Calculated properties

rhombohedral Sr2Ca2Au3 [R-3m, rhombohedral]; DFT (r2SCAN); lightness in the CIE L*a*b* color space 84; color coordinate a* -4; b* value 35; colour coordinate C* (CIELAB) 35
orthorhombic Cr2CoB2 [Cmmm, orthorhombic]; DFT (r2SCAN); lightness in the CIE L*a*b* color space 78; color coordinate a* -1; b* value 2; colour coordinate C* (CIELAB) 2
rhombohedral Sc4PdAu2Zn [R-3m, rhombohedral]; DFT (r2SCAN); lightness in the CIE L*a*b* color space 68; color coordinate a* 9; b* value 9; colour coordinate C* (CIELAB) 13
GdS [Fm-3m]; DFT (r2SCAN); lightness in the CIE L*a*b* color space 88; color coordinate a* -5; b* value 20; colour coordinate C* (CIELAB) 21